First-principles data

amorphous InGaZnO4, In atom (bonded to 5 O; 3.73 Å from the defect) at interstitial H (charge -1; as H on metal; nearest metals In at 1.8 Å, Zn at 2.0 Å, In at 2.2 Å, In at 2.7 Å and Zn at 2.8 Å); r2SCAN meta-GGA (remark: such values missed their lab check, which had only other elements; a learned potential made the glass; usually not the lowest form at this charge); quadrupole coupling constant C_Q of ¹¹⁵In -136 MHz; asymmetry parameter of the nuclear quadrupole interaction 0.74
atomic C on the stepped Mo(321) surface, 1.8 C atoms/nm², most stable site; rev-vdW-DF2 (remark: this method missed its lab check on pure metals); chemisorption energy of C for μ_C = E(CH4) − 2 E(H2) (gas-phase references, negative if exothermic) 0.99 eV
In-site W with added H close to the a-Al2O3/a-In3GaZn2O8 interface, 2.5 angstroms inside the In3GaZn2O8 (amorphous) from interface 1; HSE06 hybrid DFT (remark: one site in one model); net spin polarization N↑ − N↓ in charge state +2 0.00 μB
HZO (HfZrO4) (Pc), Ti_Hf, polar orthorhombic phase, Hf and Zr in alternate (001) planes, charge -1, spin 1/2, about C1 symmetry, nucleus: O with 1 Ti at 2.03 Å and 2 Zr at 2.03 to 2.15 Å, 2.03 Å from the atom with the most spin; HSE06 hybrid DFT; smallest-magnitude principal value of the ¹⁷O hyperfine tensor 1.98 MHz; principal component of A(¹⁷O) with the second-largest magnitude 3.79 MHz; ¹⁷O A-tensor eigenvalue of largest magnitude 4.13 MHz; core correction A1c to the ¹⁷O Fermi-contact hyperfine coupling -1.38 MHz